DFT results

Within r²SCAN+rVV10, C2H8NCl in P21/m is found to have an effective mass of holes at 19° to the a-axis of 4.0 m₀, a hole effective mass along the b axis of 5.5 m₀ and an effective mass of holes at 19° to the ab-plane normal of 15 m₀.